DFT results

GaBrI2 in Cm, on the lattice of AlBrI2 by HSE06+D3 => lowest q = 0 optical phonon frequency ν_opt (minus sign if imaginary) 26.73 cm⁻¹
MgN6 in Fddd by PBEsol => lowest q = 0 optical phonon frequency ν_opt (minus sign if imaginary) 20.88 cm⁻¹, average ε_∞ 2.254, n_∞ (orientational average) 1.501
RbMg4Sb3 in P4/mmm, at 8 GPa by PBEsol => lowest q = 0 optical phonon frequency ν_opt (minus sign if imaginary) 71.01 cm⁻¹
TiNb2TaC4 in Pmm2 by PET-OMat-S (machine-learned potential) => lowest q = 0 optical phonon frequency ν_opt (minus sign if imaginary) 108.0 cm⁻¹
ZnCrP2O7 in P1 by SevenNet-l3i5 (machine-learned potential) => lowest q = 0 optical phonon frequency ν_opt (minus sign if imaginary) 62.85 cm⁻¹
Zr3AlC in Pm-3m, on the lattice of Ti3AlC by PBEsol => lowest q = 0 optical phonon frequency ν_opt (minus sign if imaginary) 207.5 cm⁻¹
SrMgC2O6 in R-3 by MACE-MPA-0 (machine-learned potential) => lowest q = 0 optical phonon frequency ν_opt (minus sign if imaginary) 97.93 cm⁻¹
CaCdSe2 in P4/mmm by vdW-DF-cx => lowest q = 0 optical phonon frequency ν_opt (minus sign if imaginary) 27.69 cm⁻¹
Ca2MgSi3 in R-3m by PET-MAD-S 1.6 (machine-learned potential) => lowest q = 0 optical phonon frequency ν_opt (minus sign if imaginary) -256.4 cm⁻¹
GePb2Te3 in P-3m1 by PBEsol => lowest q = 0 optical phonon frequency ν_opt (minus sign if imaginary) 24.43 cm⁻¹
TlSbF4 in C2, on the lattice of TlAsF4 by PBEsol => lowest q = 0 optical phonon frequency ν_opt (minus sign if imaginary) 47.59 cm⁻¹, average ε_∞ 3.053, n_∞ (orientational average) 1.747
B3PAsSb in Imm2, at 3 GPa by PBEsol => lowest q = 0 optical phonon frequency ν_opt (minus sign if imaginary) 137.4 cm⁻¹, Tr(κ_L)/3 at 300 K 200.7 W/(m K), directionally averaged lattice thermal conductivity at 300 K without isotope scattering 241.1 W/(m K)
Ba2SrAs2 in P-3m1, +0.75% biaxial strain in the (0001) plane by r2SCAN => lowest q = 0 optical phonon frequency ν_opt (minus sign if imaginary) 70.72 cm⁻¹
MgCd2Zn2Te5 in R3m by HSE06 => lowest q = 0 optical phonon frequency ν_opt (minus sign if imaginary) 23.74 cm⁻¹
Ti3AgGa2 in P4/mmm by PBEsol => lowest q = 0 optical phonon frequency ν_opt (minus sign if imaginary) 91.19 cm⁻¹
CuAl5 in Pmmm by MACE-MPA-0 (machine-learned potential) => lowest q = 0 optical phonon frequency ν_opt (minus sign if imaginary) 83.97 cm⁻¹
PbZn2Te3 in Imm2 by GAM => lowest q = 0 optical phonon frequency ν_opt (minus sign if imaginary) 29.21 cm⁻¹, average ε_∞ 9.194, n_∞ (orientational average) 3.032
LaScO2 in R-3m, at 12 GPa by r2SCAN => lowest q = 0 optical phonon frequency ν_opt (minus sign if imaginary) 135.7 cm⁻¹
KAlO2 in Pna2_1 by MACE-MPA-0+D3(BJ) (machine-learned potential) => lowest q = 0 optical phonon frequency ν_opt (minus sign if imaginary) 67.70 cm⁻¹
L21 MnCo2Al, +0.8% biaxial strain in the (001) plane by HSE12s (remark: doubtful) => lowest q = 0 optical phonon frequency ν_opt (minus sign if imaginary) 170.8 cm⁻¹
MgLa2Y in P4/mmm by r2SCAN => lowest q = 0 optical phonon frequency ν_opt (minus sign if imaginary) -27.36 cm⁻¹
PbSi3CGe3 in Amm2, +0.75% biaxial strain in the (010) plane by PBEsol => lowest q = 0 optical phonon frequency ν_opt (minus sign if imaginary) 39.22 cm⁻¹
HfTi3Si2C6 in P3m1, +1.5% biaxial strain in the (0001) plane by r2SCAN => lowest q = 0 optical phonon frequency ν_opt (minus sign if imaginary) 49.13 cm⁻¹
NiAlGe in F-43m, +1.6% uniaxial strain along [110] by SevenNet-l3i5 (machine-learned potential) => lowest q = 0 optical phonon frequency ν_opt (minus sign if imaginary) 188.0 cm⁻¹